Simulation summary

| Formula | Case | Theory | Remark | Energy change on moving the solute from a substitutional site in bulk Al to the segregation site [eV] |
|---|---|---|---|---|
| Cd segregated at the Σ5 (210)[001] symmetric tilt grain boundary in fcc Al | solute replacing Al at 2.9 Å from the GB plane, coverage of 1 atom per 0.89 nm² | r2SCAN meta-GGA | this method missed its lab check | -0.05 |